With HSEsol, we obtain for triclinic Hg4S2SeTe in P1 (P1 configuration, 58% heteroatomic pairs) (remark: doubtful: it includes the strain energy of another functional's geometry) an energy relative to the Cm order with 46% unlike pairs of -5.059 meV/atom.